DFT results

formula & method & remark & log10 of the through-sheet barrier-crossing rate (s⁻¹ per pore, from the gas phase at 1 bar, 25 °C) & log10 of the through-sheet barrier-crossing rate (s⁻¹ per pore, from the gas phase at 1 bar, 400 °C) \\
\hline
one N2 molecule on free-standing graphene with a six-atom hole (one ring) whose 6 rim atoms are replaced by N & transition-state theory on RPBE-D3(0) on r²SCAN+rVV10 geometries & not checked against measurements; rough, by a factor of ten or more; no tunnelling & -3.9 & 1.4 \\
H$_2$S/porous h-BN (one molecule, free-standing monolayer, one six-atom ring removed, one H on each of the 6 pore-edge atoms) & transition-state theory on HSE06-D3(BJ) on r²SCAN+rVV10 geometries & not checked against measurements; rough, by a factor of ten or more; no tunnelling & -33.6 & -12.4 \\